First-principles data

At the r²SCAN level, vacancy-mediated migration of Re in NiAl intermetallic in Pm-3m (on Al's site, paired with a vacancy of Al) (remark: this method missed its lab check; an upper bound) shows an activation energy of diffusion at a fixed vacancy concentration of 1.97 eV.

According to LAK on r2SCAN geometries, an In atom (bonded to 5 O; 3.64 Å from the defect) at an O vacancy holding one H (charge -1; as H on metal; the missing O was bonded to 2 In and 2 Ga; nearest metals Ga at 1.8 Å, In at 2.4 Å, Ga at 2.5 Å, In at 3.1 Å and In at 3.3 Å) in amorphous mixed oxide of indium, gallium and zinc in the atomic proportions 2:3:1 (remark: such values missed their lab check, which had only other elements; a learned potential made the glass; it may ionize in a larger cell; metals trap two of the electrons, and in HSE06 such forms are almost never as stable as charge +1) has a quadrupole coupling C_Q of ¹¹⁵In of 197 MHz.